ZrTi2PdSi4 (space group Pmmm) was studied in PET-OMat-S (machine-learned potential), where its formation energy per atom equals -0.46 eV per atom.
L11 NiCu (space group R-3m) (at 4.5 GPa) was studied in DFT-PBEsol, where its calculated band gap E<sub>g</sub> equals 0.00 eV.
Within PBE+SOC, L12 AgAu<sub>3</sub> ((001) plane strained biaxially by +0.5%) is found to have an atomic volume of 17.8 Å³ per atom.
tetragonal CuCo<sub>7</sub> (space group P4/mmm, no. 123) was studied in SevenNet-l3i5 (machine-learned potential), where its formation energy per atom equals 0.05 eV per atom.
Experimentally, Ge3N4 (phase not stated) has a formation enthalpy of -61.9 kJ/mol, or -0.0917 eV/atom (298 K). Within DFT-PBE, alpha-trigermanium tetranitride is found to have a formation energy per atom of 0.00 eV per atom.
O3-NaCrO2 (space group R-3m) (-3% uniaxial strain along [1-100]) was studied in DFT (LDA) (remark: not the ground state), where its atomic volume equals 9.5 Å³ per atom.
An ultrathin sheet of ordered Hf<sub>0.5</sub>Zr<sub>0.5</sub>S<sub>2</sub> (uniaxial strain of +3% in the sheet plane, transverse to the shortest primitive vector, no Poisson relaxation) was studied in DFT-PBE, where its VBM depth below vacuum equals 6.46 eV.
Within PW91, an ultrathin sheet of tungsten(IV) sulfide (WS<sub>2</sub>) is found to have an electron affinity (EA) of 3.97 eV.